DFT results

compound; system; functional; remark; result
MoCl4* + Zn* → MoCl3* + ZnCl* on Mo(110) predosed to 14.3 Zn per nm²; slab cell with a surface area of 1.12 nm²; harmonic transition-state theory on optB88-vdW//rev-vdW-DF2; "the same calculation in rev-vdW-DF2 missed its lab check on clean surfaces' barriers; may be too fast, as any rise to the separated fragments isn't counted"; "log₁₀(k1/s⁻¹), forward step, per site with θ = 1 for each adsorbed reactant, T = 200 °C 7.6; log₁₀(k1/s⁻¹), forward step, per site with θ = 1 for each adsorbed reactant, T = 300 °C 8.6; log₁₀(k1/s⁻¹), forward step, per site with θ = 1 for each adsorbed reactant, T = 400 °C 9.3"
reaction Ru(C6H6)(tmm)* → Ru(tmm)* + C6H6* on Ru(0001); tmm: trimethylenemethane; harmonic transition-state theory on r²SCAN+rVV10//rev-vdW-DF2; "the same calculation in rev-vdW-DF2 missed its lab check on barriers; the path may rise further; only an estimate, as no saddle converged"; "log10 kf(200 °C) in s⁻¹ 0.1; log10 kf(300 °C) in s⁻¹ 2.2; log10 kf(400 °C) in s⁻¹ 3.6; 300 °C reverse rate constant per site at unit coverages, log10(k/s⁻¹) -26.0; log₁₀ of the surface reaction probability per collision from the gas phase at 300 °C 0.0"
H loss from hfac* to give CF3C(O)CC(CF3)O* and H* on the (211) surface of rhodium; hfac: hexafluoroacetylacetonate; harmonic transition-state theory on RPBE//rev-vdW-DF2; -; "log10 kf(200 °C) in s⁻¹ 8.5; log10 kf(300 °C) in s⁻¹ 9.4; log10 kf(400 °C) in s⁻¹ 10.0; 300 °C reverse rate constant per site at unit coverages, log10(k/s⁻¹) 13.1"
reaction Ir(MeCp)(chd)* + O* → Ir(cyclo[C(CH2)CHCHCHCH])(chd)* + OH* on Ir(111) precovered with 5.0 O per nm²; 1.61 nm² cell, chd: 1,3-cyclohexadiene; harmonic transition-state theory on rev-vdW-DF2; "this method missed its lab check on clean surfaces' barriers; may be too fast, as any rise to the separated fragments isn't counted"; "log₁₀(k1/s⁻¹), forward step, per site with θ = 1 for each adsorbed reactant, T = 200 °C 0.4; log₁₀(k1/s⁻¹), forward step, per site with θ = 1 for each adsorbed reactant, T = 300 °C 2.5; log₁₀(k1/s⁻¹), forward step, per site with θ = 1 for each adsorbed reactant, T = 400 °C 3.9"